Simulation summary

Task: estimate the r2SCAN+rVV10 result for Ta2SiTe4 (space group #14).
Answer: enthalpy of formation -0.45 eV atom⁻¹

Task: estimate the r2SCAN+rVV10 result for Sn4Pt8Hf7Sb4 (space group #119).
Answer: enthalpy of formation -1.00 eV atom⁻¹

Q: What does HSE06 give for Ta3IrIn3Bi8SbO28 (space group #1)?
A: The enthalpy of formation is -1.67 eV atom⁻¹.

Q: What does HSE06 give for magnesium thioaluminate (MgAl2S4) (space group #62)?
A: The enthalpy of formation is -1.35 eV atom⁻¹.

Task: estimate the r2SCAN+rVV10 result for Bi3YK4S8 (space group #166).
Answer: enthalpy of formation -1.25 eV atom⁻¹

Q: What does r²SCAN give for Sr4GeO3 (space group #63)?
A: The enthalpy of formation is -2.34 eV atom⁻¹.

Task: estimate the r²SCAN result for InMg2SbN4 (space group #31).
Answer: enthalpy of formation -0.45 eV atom⁻¹

Q: What does r²SCAN give for In6Cu6Sr (space group #71)?
A: The enthalpy of formation is -0.14 eV atom⁻¹.

Task: estimate the PBEsol result for Ir4Ho2Li7B6 (space group #127).
Answer: enthalpy of formation -0.29 eV atom⁻¹

Task: estimate the r2SCAN+rVV10 result for Nb4Cu4BiLiCs10Te20 (space group #5).
Answer: enthalpy of formation -0.81 eV atom⁻¹

Q: What does HSEsol give for In15AgBa24P32 (space group #1) (treated as non-magnetic)?
A: The enthalpy of formation is -0.92 eV atom⁻¹.

Q: What does r²SCAN give for FeMn5N2 (space group #65)?
A: The enthalpy of formation is -0.33 eV atom⁻¹.

Q: What does r²SCAN give for NbMoSb (space group P4/nmm)?
A: The enthalpy of formation is -0.06 eV atom⁻¹.

Task: estimate the r²SCAN result for platinum (Pt) (space group #194).
Answer: enthalpy of formation 0.02 eV atom⁻¹

Task: estimate the r²SCAN result for NbCeBa2N4 (space group #129).
Answer: enthalpy of formation -1.27 eV atom⁻¹

Q: What does r²SCAN give for PmB4 (space group #127)?
A: The enthalpy of formation is -0.65 eV atom⁻¹.

Q: What does r2SCAN+rVV10 give for GaZr6CsSi9Te2 (space group #25)?
A: The enthalpy of formation is -0.78 eV atom⁻¹.

Q: What does r2SCAN+rVV10 give for Se4N4 (space group C2/c)?
A: The enthalpy of formation is 0.81 eV atom⁻¹.
As measured, NSe (phase not stated) has a formation enthalpy of 177 kJ/mol (298 K).

Task: estimate the r2SCAN+rVV10 result for Hf3KN4 (space group #166).
Answer: enthalpy of formation -1.73 eV atom⁻¹

Q: What does r²SCAN give for Mo5Ti25N29 (space group #83)?
A: The enthalpy of formation is -1.70 eV atom⁻¹.

Task: estimate the r²SCAN result for SrGeN2 (space group #61).
Answer: enthalpy of formation -0.69 eV atom⁻¹

Task: estimate the r2SCAN+rVV10 result for PaLi2I6 (space group #163).
Answer: enthalpy of formation -1.24 eV atom⁻¹

Q: What does r²SCAN give for BiBa2NaSe (space group #194)?
A: The enthalpy of formation is -1.46 eV atom⁻¹.

Q: What does HSE06 give for LaNaSiO4 (space group #62)?
A: The enthalpy of formation is -3.03 eV atom⁻¹.

Task: estimate the r2SCAN+rVV10 result for InZn3LiS5 (space group #1).
Answer: enthalpy of formation -1.01 eV atom⁻¹

Q: What does r2SCAN+rVV10 give for SrFeN2 (space group P-1)?
A: The enthalpy of formation is -0.62 eV atom⁻¹.

Task: estimate the r²SCAN result for GaW3Si5 (space group #5).
Answer: enthalpy of formation -0.22 eV atom⁻¹

Task: estimate the r2SCAN+rVV10 result for TcHg7Mg8Se8S8 (space group #160).
Answer: enthalpy of formation -0.83 eV atom⁻¹

Task: estimate the r²SCAN result for In2HgLi2S5 (space group #8).
Answer: enthalpy of formation -0.94 eV atom⁻¹

Task: estimate the r²SCAN result for Ba4Sr4Y4Al3SiO17N2F (space group Cm).
Answer: enthalpy of formation -3.17 eV atom⁻¹

Q: What does r²SCAN give for Ta3Co2Si (space group Fd-3m)?
A: The enthalpy of formation is -0.37 eV atom⁻¹.

Task: estimate the r²SCAN result for Mo3Ge2N2 (space group #57).
Answer: enthalpy of formation -0.05 eV atom⁻¹